First-principles data

AmSb$_{5}$O$_{12}$ (space group R$\bar{3}$m, rhombohedral)
functional: r2SCAN meta-GGA
minimum Sb–O interatomic distance: 1.97 Å
minimum Am–O interatomic distance: 2.66 Å

Ca$_{3}$Mn$_{2}$O$_{8}$ (space group R$\bar{3}$m, rhombohedral)
functional: r²SCAN+U
minimum Mn–O interatomic distance: 1.66 Å
minimum Ca–O interatomic distance: 2.23 Å

La$_{3}$Cu$_{2}$Zn$_{2}$Si$_{4}$ (space group Immm, orthorhombic)
functional: r2SCAN meta-GGA
minimum Cu–Si interatomic distance: 2.36 Å
minimum Zn–Si interatomic distance: 2.55 Å
minimum La–Cu interatomic distance: 3.15 Å
minimum La–Si interatomic distance: 3.19 Å

La$_{2}$Pd$_{6}$Al (space group P$\bar{3}$m1, trigonal)
functional: r2SCAN meta-GGA
minimum Pd–Al interatomic distance: 2.49 Å
minimum La–Pd interatomic distance: 2.96 Å

Sr$_{2}$Sb (space group P4/nmm, tetragonal)
functional: r²SCAN+rVV10
minimum Sr–Sb interatomic distance: 3.37 Å

FeRhAl$_{2}$ (space group I4/mmm, tetragonal)
functional: r2SCAN meta-GGA
minimum Fe–Al interatomic distance: 2.57 Å
minimum Rh–Al interatomic distance: 2.57 Å

Rh$_{2}$ZrAl (space group Fm$\bar{3}$m, cubic)
functional: r2SCAN meta-GGA
minimum Rh–Al interatomic distance: 2.73 Å
minimum Rh–Zr interatomic distance: 2.73 Å

NiPdGa (space group Pnma, orthorhombic)
functional: r2SCAN meta-GGA
minimum Ni–Ga interatomic distance: 2.39 Å
minimum Pd–Ga interatomic distance: 2.55 Å

PrNd2Pm3N6 (space group C2/m)
functional: r2SCAN meta-GGA
minimum Pm–N interatomic distance: 2.54 Å
minimum Nd–N interatomic distance: 2.57 Å
minimum Pr–N interatomic distance: 2.59 Å

Ac$_{3}$PN$_{5}$ (space group I4/mcm, tetragonal)
functional: r2SCAN meta-GGA
minimum P–N interatomic distance: 1.66 Å
minimum Ac–N interatomic distance: 2.61 Å

C10H10Cl6OZr (space group P-1)
functional: r²SCAN+rVV10
minimum H–C interatomic distance: 1.08 Å
minimum C–O interatomic distance: 1.25 Å
nearest-neighbour spacing d(C–C): 1.38 Å
minimum C–Cl interatomic distance: 1.77 Å
minimum Zr–O interatomic distance: 2.09 Å
minimum Zr–Cl interatomic distance: 2.37 Å

Rh$_{3}$IrPt$_{4}$ (space group I4/mmm, tetragonal)
functional: r2SCAN meta-GGA
minimum Ir–Pt interatomic distance: 2.74 Å
minimum Rh–Pt interatomic distance: 2.74 Å